{"compound": "tetragonal CoNb5W4", "space_group": "P4/mmm, No. 123", "method": "DFT-PBEsol", "remark": "not the ground state; doubtful", "elastic tensor component C33 [GPa]": 376.9, "elastic tensor component C44 [GPa]": 55.94, "isotropic Poisson ratio (VRH)": 0.358, "polycrystalline longitudinal sound velocity [km s⁻¹]": 5.125, "polycrystalline transverse sound velocity [km s⁻¹]": 2.409, "Debye characteristic temperature from elastic data [K]": 320.4}
{"compound": "trigonal As3In4N", "space_group": "P3m1, No. 156", "method": "DFT-r2SCAN", "elastic tensor component C33 [GPa]": 129.0, "elastic tensor component C44 [GPa]": 23.54, "isotropic Poisson ratio (VRH)": 0.326, "Vickers hardness HV from an empirical formula [GPa]": 3.867, "polycrystalline longitudinal sound velocity [km s⁻¹]": 4.144, "polycrystalline transverse sound velocity [km s⁻¹]": 2.104}
{"compound": "rhombohedral ZrS2 (zirconium disulfide)", "space_group": "R-3m, No. 166", "method": "r²SCAN+D3(BJ)", "elastic tensor component C33 [GPa]": 34.97, "elastic tensor component C44 [GPa]": 4.38, "isotropic Poisson ratio (VRH)": 0.274}
{"compound": "hexagonal AgAlTi", "space_group": "P6_3/mmc, No. 194", "method": "DFT-r2SCAN", "elastic tensor component C33 [GPa]": 172.0, "elastic tensor component C44 [GPa]": 51.40, "isotropic Poisson ratio (VRH)": 0.288, "polycrystalline longitudinal sound velocity [km s⁻¹]": 5.715, "polycrystalline transverse sound velocity [km s⁻¹]": 3.116, "Debye characteristic temperature from elastic data [K]": 406.5}
{"compound": "K5AgAs2", "space_group": "R-3m", "method": "DFT-r2SCAN", "elastic tensor component C33 [GPa]": 49.55, "elastic tensor component C44 [GPa]": 3.97, "isotropic Poisson ratio (VRH)": 0.319, "polycrystalline longitudinal sound velocity [km s⁻¹]": 3.249, "polycrystalline transverse sound velocity [km s⁻¹]": 1.675, "Debye characteristic temperature from elastic data [K]": 175.4}
{"compound": "rhombohedral AuPSr2", "space_group": "R3m, No. 160", "system": "with the lattice vectors of Ba2AuP", "method": "N12", "elastic tensor component C33 [GPa]": 27.33, "elastic tensor component C44 [GPa]": 3.65, "isotropic Poisson ratio (VRH)": 0.257}
{"compound": "hexagonal AlCW2", "space_group": "P6_3/mmc, No. 194", "method": "DFT-r2SCAN", "elastic tensor component C33 [GPa]": 369.9, "elastic tensor component C44 [GPa]": 144.5, "isotropic Poisson ratio (VRH)": 0.297, "polycrystalline longitudinal sound velocity [km s⁻¹]": 5.272, "polycrystalline transverse sound velocity [km s⁻¹]": 2.832, "Debye characteristic temperature from elastic data [K]": 398.7}
{"compound": "hexagonal CrGa2", "space_group": "P6/mmm, No. 191", "method": "DFT-r2SCAN", "elastic tensor component C33 [GPa]": 146.5, "elastic tensor component C44 [GPa]": 27.37, "maximum local spin moment [Bohr magnetons]": 3.189}
{"compound": "ZnTe", "space_group": "R3m", "method": "DFT-HSE06", "elastic tensor component C33 [GPa]": 93.81, "elastic tensor component C44 [GPa]": 20.32, "isotropic Poisson ratio (VRH)": 0.283, "polycrystalline longitudinal sound velocity [km s⁻¹]": 3.790, "polycrystalline transverse sound velocity [km s⁻¹]": 2.083, "Debye characteristic temperature from elastic data [K]": 225.0, "experiment": "ZnTe (F-43m): Poisson's ratio = 0.3, longitudinal speed of sound = 3.8 km/s (298 K); ZnTe (cubic, F-43m): Debye temperature = 225 K (single crystal)"}
{"compound": "hexagonal MoPt7", "space_group": "P-6m2, No. 187", "method": "DFT-r2SCAN", "elastic tensor component C33 [GPa]": 389.8, "elastic tensor component C44 [GPa]": 45.14, "isotropic Poisson ratio (VRH)": 0.382, "polycrystalline longitudinal sound velocity [km s⁻¹]": 4.330, "polycrystalline transverse sound velocity [km s⁻¹]": 1.891, "Debye characteristic temperature from elastic data [K]": 256.1}
{"compound": "tetragonal AgReO4 (silver perrhenate)", "space_group": "I4_1cd, No. 110", "method": "DFT-r2SCAN", "elastic tensor component C33 [GPa]": 64.83, "elastic tensor component C44 [GPa]": 7.90, "isotropic Poisson ratio (VRH)": 0.366, "polycrystalline longitudinal sound velocity [km s⁻¹]": 2.650, "polycrystalline transverse sound velocity [km s⁻¹]": 1.217, "Debye characteristic temperature from elastic data [K]": 159.7}
{"compound": "Sc2Ti2BiSb", "space_group": "I4mm", "method": "DFT-HSE06", "elastic tensor component C33 [GPa]": 174.6, "elastic tensor component C44 [GPa]": 49.87, "isotropic Poisson ratio (VRH)": 0.278, "polycrystalline longitudinal sound velocity [km s⁻¹]": 4.842, "polycrystalline transverse sound velocity [km s⁻¹]": 2.685, "Debye characteristic temperature from elastic data [K]": 321.1}
{"compound": "tetragonal AgIr6Rh", "space_group": "P4/mmm, No. 123", "method": "DFT-HSE06", "elastic tensor component C33 [GPa]": 476.4, "elastic tensor component C44 [GPa]": 174.9, "isotropic Poisson ratio (VRH)": 0.298, "polycrystalline longitudinal sound velocity [km s⁻¹]": 5.166, "polycrystalline transverse sound velocity [km s⁻¹]": 2.771, "Debye characteristic temperature from elastic data [K]": 380.0}
{"compound": "rhombohedral CuGePS", "space_group": "R3m, No. 160", "method": "DFT-PBEsol", "elastic tensor component C33 [GPa]": 178.2, "elastic tensor component C44 [GPa]": 39.94, "isotropic Poisson ratio (VRH)": 0.299, "polycrystalline longitudinal sound velocity [km s⁻¹]": 5.648, "polycrystalline transverse sound velocity [km s⁻¹]": 3.024, "Debye characteristic temperature from elastic data [K]": 380.6}
{"compound": "LaIr2Al2", "space_group": "I4/mmm", "method": "DFT-r2SCAN", "elastic tensor component C33 [GPa]": 170.4, "elastic tensor component C44 [GPa]": 51.37, "isotropic Poisson ratio (VRH)": 0.289, "polycrystalline longitudinal sound velocity [km s⁻¹]": 4.434, "polycrystalline transverse sound velocity [km s⁻¹]": 2.415, "Debye characteristic temperature from elastic data [K]": 300.1}
{"compound": "BaSrCa2Bi2O", "space_group": "I4mm", "method": "DFT-PBEsol", "elastic tensor component C33 [GPa]": 60.95, "elastic tensor component C44 [GPa]": 20.39, "isotropic Poisson ratio (VRH)": 0.233, "polycrystalline longitudinal sound velocity [km s⁻¹]": 3.579, "polycrystalline transverse sound velocity [km s⁻¹]": 2.112, "Debye characteristic temperature from elastic data [K]": 225.9}
{"compound": "tetragonal HgMgP4Pb2", "space_group": "I-4, No. 82", "system": "with the lattice vectors of MgHgSn2P4", "method": "DFT-r2SCAN", "elastic tensor component C33 [GPa]": 90.20, "elastic tensor component C44 [GPa]": 36.15, "isotropic Poisson ratio (VRH)": 0.344, "polycrystalline longitudinal sound velocity [km s⁻¹]": 4.106, "polycrystalline transverse sound velocity [km s⁻¹]": 2.001, "Debye characteristic temperature from elastic data [K]": 228.4}
{"compound": "rhombohedral Br2KTl", "space_group": "R-3m, No. 166", "system": "with the lattice vectors of KTlI2", "method": "DFT-PBEsol", "elastic tensor component C33 [GPa]": 13.51, "elastic tensor component C44 [GPa]": 4.94, "isotropic Poisson ratio (VRH)": 0.192, "polycrystalline longitudinal sound velocity [km s⁻¹]": 1.820, "polycrystalline transverse sound velocity [km s⁻¹]": 1.124, "Debye characteristic temperature from elastic data [K]": 106.0}
{"compound": "rhombohedral COSe", "space_group": "R3m, No. 160", "method": "vdW-DF2", "elastic tensor component C33 [GPa]": 37.22, "elastic tensor component C44 [GPa]": 2.43, "isotropic Poisson ratio (VRH)": 0.282}
{"compound": "tetragonal Ge2Pd2Y", "space_group": "P4/nmm, No. 129", "method": "DFT-PBEsol", "elastic tensor component C33 [GPa]": 154.9, "elastic tensor component C44 [GPa]": 43.15, "isotropic Poisson ratio (VRH)": 0.393, "polycrystalline longitudinal sound velocity [km s⁻¹]": 4.503, "polycrystalline transverse sound velocity [km s⁻¹]": 1.891, "Debye characteristic temperature from elastic data [K]": 243.2}
{"compound": "tetragonal Mo3Nb3Ni2", "space_group": "P4mm, No. 99", "method": "DFT-r2SCAN", "elastic tensor component C33 [GPa]": 294.6, "elastic tensor component C44 [GPa]": 83.44, "isotropic Poisson ratio (VRH)": 0.346, "polycrystalline longitudinal sound velocity [km s⁻¹]": 5.753, "polycrystalline transverse sound velocity [km s⁻¹]": 2.791, "Debye characteristic temperature from elastic data [K]": 376.1}
{"compound": "trigonal Cu2LaO4Y", "space_group": "P-3m1, No. 164", "method": "DFT-r2SCAN", "elastic tensor component C33 [GPa]": 243.4, "elastic tensor component C44 [GPa]": 11.29, "isotropic Poisson ratio (VRH)": 0.386, "polycrystalline longitudinal sound velocity [km s⁻¹]": 5.460, "polycrystalline transverse sound velocity [km s⁻¹]": 2.349, "Debye characteristic temperature from elastic data [K]": 309.0}
{"compound": "rhombohedral CdTe (cadmium telluride)", "space_group": "R3m, No. 160", "method": "DFT-r2SCAN", "elastic tensor component C33 [GPa]": 68.60, "elastic tensor component C44 [GPa]": 11.75, "isotropic Poisson ratio (VRH)": 0.346, "polycrystalline longitudinal sound velocity [km s⁻¹]": 3.221, "polycrystalline transverse sound velocity [km s⁻¹]": 1.565, "Debye characteristic temperature from elastic data [K]": 159.6, "experiment": "CdTe (F-43m): Debye temperature = 162 K; CdTe (zincblende, F-43m): Poisson's ratio = 0.41, longitudinal speed of sound = 3.4 km/s (300 K), transverse speed of sound = 1.7 km/s (300 K)"}
{"compound": "trigonal AlMg2Y3", "space_group": "P-3m1, No. 164", "method": "WC", "elastic tensor component C33 [GPa]": 120.3, "elastic tensor component C44 [GPa]": 26.33, "isotropic Poisson ratio (VRH)": 0.260, "polycrystalline longitudinal sound velocity [km s⁻¹]": 4.915, "polycrystalline transverse sound velocity [km s⁻¹]": 2.798, "Debye characteristic temperature from elastic data [K]": 316.1}
{"compound": "rhombohedral ordered Al0.5In0.5S", "space_group": "R-3m, No. 166", "method": "DFT-r2SCAN", "elastic tensor component C33 [GPa]": 121.2, "elastic tensor component C44 [GPa]": 12.80, "isotropic Poisson ratio (VRH)": 0.326, "polycrystalline longitudinal sound velocity [km s⁻¹]": 4.772, "polycrystalline transverse sound velocity [km s⁻¹]": 2.426, "Debye characteristic temperature from elastic data [K]": 296.3}
{"compound": "hexagonal Au3Nb4", "space_group": "P6/mmm, No. 191", "method": "DFT-r2SCAN", "elastic tensor component C33 [GPa]": 335.2, "elastic tensor component C44 [GPa]": 77.86, "isotropic Poisson ratio (VRH)": 0.338, "polycrystalline longitudinal sound velocity [km s⁻¹]": 4.713, "polycrystalline transverse sound velocity [km s⁻¹]": 2.330, "Debye characteristic temperature from elastic data [K]": 298.0}
{"compound": "hexagonal FeSb2Zr6", "space_group": "P-62m, No. 189", "method": "DFT-r2SCAN", "elastic tensor component C33 [GPa]": 188.9, "elastic tensor component C44 [GPa]": 77.05, "isotropic Poisson ratio (VRH)": 0.271, "polycrystalline longitudinal sound velocity [km s⁻¹]": 5.314, "polycrystalline transverse sound velocity [km s⁻¹]": 2.978, "Debye characteristic temperature from elastic data [K]": 356.2}
{"compound": "rhombohedral AsB2KO6", "space_group": "R-3, No. 148", "method": "DFT-PBEsol", "elastic tensor component C33 [GPa]": 67.81, "elastic tensor component C44 [GPa]": 21.69, "isotropic Poisson ratio (VRH)": 0.242, "polycrystalline longitudinal sound velocity [km s⁻¹]": 6.272, "polycrystalline transverse sound velocity [km s⁻¹]": 3.657, "Debye characteristic temperature from elastic data [K]": 534.1}
{"compound": "tetragonal Ge3SrZn4", "space_group": "P4/mmm, No. 123", "method": "DFT-r2SCAN", "elastic tensor component C33 [GPa]": 102.6, "elastic tensor component C44 [GPa]": 42.06, "isotropic Poisson ratio (VRH)": 0.304, "polycrystalline longitudinal sound velocity [km s⁻¹]": 4.207, "polycrystalline transverse sound velocity [km s⁻¹]": 2.233, "Debye characteristic temperature from elastic data [K]": 277.2}
{"compound": "rhombohedral Ga2SeTe2", "space_group": "R-3m, No. 166", "method": "rVV10", "elastic tensor component C33 [GPa]": 50.45, "elastic tensor component C44 [GPa]": 5.49, "isotropic Poisson ratio (VRH)": 0.389}
{"compound": "LaCrRh6", "space_group": "P4/mmm", "method": "DFT-r2SCAN", "elastic tensor component C33 [GPa]": 244.7, "elastic tensor component C44 [GPa]": 75.17, "isotropic Poisson ratio (VRH)": 0.313, "polycrystalline longitudinal sound velocity [km s⁻¹]": 5.148, "polycrystalline transverse sound velocity [km s⁻¹]": 2.687, "Debye characteristic temperature from elastic data [K]": 360.5}
{"compound": "rhombohedral CaCl6Hf", "space_group": "R-3, No. 148", "method": "DFT (LDA)", "elastic tensor component C33 [GPa]": 51.04, "elastic tensor component C44 [GPa]": 20.29, "isotropic Poisson ratio (VRH)": 0.300, "polycrystalline longitudinal sound velocity [km s⁻¹]": 3.737, "polycrystalline transverse sound velocity [km s⁻¹]": 1.995, "Debye characteristic temperature from elastic data [K]": 230.6}